Computed values

crystal; symmetry; system; functional; ionization energy [eV]
K2HSBr; P21/m; (010) surface, 14.4 Å film; HSE06; 5.56